Mo/o-HfO2/Mo stack in short circuit ((001)-oriented Pca2_1 film, (110)-oriented metal), 8 cation planes thick, bcc Mo strained to fit the film, abrupt single-domain model, polarization counted from cubic fluorite, with 1/2 O removed and 1/2 N added for each outermost cation at its top interface, polarized away from the top interface
functional: PBEsol on r2SCAN+rVV10 geometries
remark: not checked against measurements
shift of the top interface's electron barrier from the stoichiometric interface's: 0.15 eV

a shorted capacitor of polar (Pca21) Hf0.5Zr0.5O2 (111) between Ru(0001) electrodes, 6 cation planes thick, ordered alloy, hcp Ru strained to fit the film, abrupt single-domain model, polarization counted from cubic fluorite, with V in place of all the outermost cations and 1/2 O added for each outermost cation at its top interface, polarized toward the top interface
functional: RPBE on r2SCAN+rVV10 geometries
remark: not checked against measurements; sensitive to spin; the film became distorted at an interface
shift of the top interface's electron barrier from the stoichiometric interface's: 0.62 eV

W/o-HfO2/W stack in short circuit ((001)-oriented Pca2_1 film, (110)-oriented metal), 8 cation planes thick, bcc W strained to fit the film, abrupt single-domain model, polarization counted from cubic fluorite, with 1/2 H added for each outermost cation at its top interface, polarized toward the top interface
functional: TASK on r2SCAN+rVV10 geometries
remark: not checked against measurements
shift of the top interface's electron barrier from the stoichiometric interface's: -0.18 eV

a shorted capacitor of polar (Pca21) Hf0.5Zr0.5O2 (001) between W(110) electrodes, 8 cation planes thick, ordered alloy, bcc W strained to fit the film, abrupt single-domain model, polarization counted from cubic fluorite, with 1/2 O added for each outermost cation at its top interface, polarized toward the top interface
functional: r2SCAN+rVV10
remark: not checked against measurements
shift of the top interface's electron barrier from the stoichiometric interface's: -0.58 eV

orthorhombic (Pca2_1) Hf0.5Zr0.5O2(001) ferroelectric capacitor with Ti-terminated TiN(111) electrodes at zero bias, 8 cation planes thick, ordered alloy, rock-salt TiN strained to fit the film, abrupt single-domain model, polarization counted from cubic fluorite, with 1/2 O removed and 1/2 N added for each outermost cation at its top interface, polarized away from the top interface
functional: TASK on r2SCAN+rVV10 geometries
remark: not checked against measurements; the film became distorted at an interface; the reference film became distorted at an interface
shift of the top interface's electron barrier from the stoichiometric interface's: 0.21 eV

orthorhombic (Pca2_1) HfO2(001) ferroelectric capacitor with Ti-terminated TiN(111) electrodes at zero bias, 8 cation planes thick, rock-salt TiN strained to fit the film, abrupt single-domain model, polarization counted from cubic fluorite, with 1/2 O removed and 1/2 F added for each outermost cation at its top interface, polarized away from the top interface
functional: LDA on r2SCAN+rVV10 geometries
remark: not checked against measurements
shift of the top interface's electron barrier from the stoichiometric interface's: 0.17 eV